Simulation summary

Calculations on Sn on the Al site in α-Al<sub>2</sub>O<sub>3</sub> in #167 (charge 0, spin 1/2, about C3 symmetry, nucleus: Al with 6 O at 1.82 to 1.99 Å, 3.19 Å from the atom with the most spin, mean of 3 alike) with DD-PBE0 on HSE06 geometries (remark: this charge is never the stable one) yield a quadrupole coupling eQVzz/h of ²⁷Al of -3.62 MHz and a net spin on the atom (in its Voronoi cell) of 0.000 electrons.

With HSE06, we obtain for a nitrogen–aluminum divacancy in wurtzite AlN in #186 (charge +3, spin 3/2, about Cs symmetry, nucleus: Al with 4 N at 1.87 to 1.88 Å, 1.88 Å from the atom with the most spin) (remark: a state with opposed spins is lower; the ground state is unsure) a quadrupole coupling eQVzz/h of ²⁷Al of -2.38 MHz, a field-gradient asymmetry η of 0.24, a net spin on the atom (in its Voronoi cell) of 0.001 electrons, a net s spin on the atom (in its PAW sphere) of -0.003 electrons, a net p spin on the atom (in its PAW sphere) of -0.006 electrons and a net d spin on the atom (in its PAW sphere) of 0.005 electrons.